Calculated properties

r²SCAN run on Hf4C3N (P4/mmm, no. 123), (110) facet, 4.6 Å thick film finished: mean distance to the nearest neighbour = 2.195 Å, distance between the film's outermost nuclei = 2.291 Å, shortest distance between two atoms = 2.121 Å